1. monoclinic WTiV$_{2}$O$_{8}$ [Pm]: RPBE (remark: doubtful: it includes the strain energy of another functional's geometry) formation energy -2.34 eV per atom
2. tetragonal PbCd$_{4}$S$_{4}$Se [I$\bar{4}$m2], +3% isotropic strain within the (100) plane: LDA electron effective mass 0.18 electron masses
3. orthorhombic lead zirconate titanate 50/50 (Pb$_{2}$ZrTiO$_{6}$) [Pmm2]: MACE-MPA-0 (machine-learned potential) (remark: doubtful: it relaxed to a cell whose proportions differ from the given one's by over 8%; without LO-TO splitting) highest zone-center phonon 739 cm⁻¹
4. TiMoN2 [R-3m]: PET-OMAD-S (machine-learned potential) (remark: without LO-TO splitting) highest zone-center phonon 586 cm⁻¹
5. rhombohedral NdLa [R$\bar{3}$m], +0.75% isotropic strain within the (0001) plane: MACE-MPA-0 (machine-learned potential) energy relative to the unstrained cell 0.852 meV/atom, mean in-plane stress, positive in tension 0.497 GPa
6. Li3SbS4 [P-43m]: LDA Poisson's ratio (Hill average) 0.266, longitudinal speed of sound in a polycrystal 2.878 km/s, transverse speed of sound in a polycrystal 1.626 km/s, elastic Debye temperature 181.5 K
7. cubic magnesium methanide (Mg$_{2}$C) [Fm$\bar{3}$m], uniaxial strain ε = -1.2% along [001]: LDA volume 12.7 Å³ per atom
8. Ge2MnS4, sheet: rev-vdW-DF2 formation energy -0.45 eV per atom
9. chalcopyrite copper indium selenide [I$\bar{4}$2d], uniaxial strain ε = -2% along [001]: PBE (remark: doubtful) mean transverse strain 0.849 %
10. monoclinic HfZrTi$_{2}$Ge$_{4}$Si$_{4}$ [C2], +2.4% [100] uniaxial strain, lateral dimensions fixed: PBE density of states within about 0.4 eV of the Fermi level 0.367 states/eV per atom
11. antiperovskite Cr$_{3}$GaN [Pm$\bar{3}$m]: PBE density of states within about 0.2 eV of the Fermi level 1.044 states/eV per atom
12. orthorhombic ordered NiGe$_{0.5}$Si$_{0.5}$ [Pmn2$_{1}$], +2% isotropic strain within the (001) plane: PET-OMat-S (machine-learned potential) energy relative to the unstrained cell 6.351 meV/atom, mean in-plane stress, positive in tension 3.825 GPa